Computed values

Calculations on tetragonal W$_{5}$Si$_{3}$ in I4/mcm, No. 140 (W excess of 0.2 at.%) with r2SCAN + transition-state theory with r2SCAN vibrations (remark: this method missed its lab check on diffusion in compounds; leaves out a mechanism that could be faster; a lower path may exist) yield a Arrhenius activation energy at 300 °C of the net-transport (not tracer) diffusivity of Si (in the basal plane) of 5.78 eV, a log10 of the net-transport (not tracer) diffusivity of Si in cm²/s at 100 °C (in the basal plane) of -80.8, a log10 of the net-transport (not tracer) diffusivity of Si in cm²/s at 300 °C (in the basal plane) of -53.5, a log10 of the net-transport (not tracer) diffusivity of Si in cm²/s at 400 °C (in the basal plane) of -46.0, a prefactor of the net-transport (not tracer) diffusivity of Si (in the basal plane) of 0.002 cm²/s and an activation volume of the net-transport (not tracer) diffusivity of Si (in the basal plane) of 1.23 atomic volumes.